[r2SCAN+rVV10] BiThTe (P4/nmm): energy of the cheapest swap of two unlike atoms = 0.40 eV
[DFT-r2SCAN] Sr4ZrN4 (P-1): energy of the cheapest swap of two unlike atoms = 1.89 eV
[r2SCAN+rVV10] CuHg2GaSe4 (I-42m): energy of the cheapest swap of two unlike atoms = 0.06 eV
[DFT-r2SCAN] TlAgTe (Pnma), elements: metals (remark: another defect is cheaper): energy of the cheapest swap of two unlike atoms = 1.15 eV
[DFT-r2SCAN] Cu2CdSiSeS3 (Pmn21), elements: metals: energy of the cheapest swap of two unlike atoms = 0.44 eV
[DFT-r2SCAN] Ni8Si (I4/mmm): energy of the cheapest swap of two unlike atoms = 0.11 eV
[DFT-r2SCAN] MnAl2Si (P63/mmc): energy of the cheapest swap of two unlike atoms = 0.70 eV
[DFT-r2SCAN] GdTiSbO6 (Pna21), elements: metals: energy of the cheapest swap of two unlike atoms = 0.13 eV
[DFT-r2SCAN] SmSbO4 (P21/c): energy of the cheapest swap of two unlike atoms = 2.89 eV
[DFT-r2SCAN] L12 FePt3 (Pm-3m): energy of the cheapest swap of two unlike atoms = 1.01 eV
[DFT (LDA)] HfCoAl2 (Cmcm), elements: metals: energy of the cheapest swap of two unlike atoms = 1.69 eV
[DFT-r2SCAN] magnesium germanium arsenide (I-42d): energy of the cheapest swap of two unlike atoms = 1.23 eV
[DFT-r2SCAN] Th2FeAl4Ge2 (I4/mmm): energy of the cheapest swap of two unlike atoms = 1.04 eV
[r2SCAN+rVV10] KAlSb4 (Pnma): energy of the cheapest swap of two unlike atoms = 1.34 eV
[DFT-r2SCAN] Ni12CuGe3 (P4/mmm): energy of the cheapest swap of two unlike atoms = -0.03 eV
[r2SCAN+rVV10] Zn2TeS (Cm): energy of the cheapest swap of two unlike atoms = 4.52 eV
[DFT-HSE06] CuBe2GaS4 (I-42m): energy of the cheapest swap of two unlike atoms = 0.23 eV
[DFT-r2SCAN] zinc-blende gallium arsenide, elements: metals: energy of the cheapest swap of two unlike atoms = 2.64 eV
[DFT-r2SCAN] Fe14CoAl (Cmmm): energy of the cheapest swap of two unlike atoms = -0.19 eV
[DFT-r2SCAN] HfMnNi6 (Fm-3m), elements: metals: energy of the cheapest swap of two unlike atoms = -0.56 eV
[DFT-r2SCAN] KMgBi (P4/nmm): energy of the cheapest swap of two unlike atoms = 2.71 eV
[DFT-r2SCAN] Zn2Sn2Sb3P (C2): energy of the cheapest swap of two unlike atoms = 0.55 eV
[DFT-r2SCAN] chalcopyrite zinc silicon arsenide (I-42d), elements: metals: energy of the cheapest swap of two unlike atoms = 1.16 eV
[DFT-r2SCAN] CoGa3 (P42/mnm): energy of the cheapest swap of two unlike atoms = 2.31 eV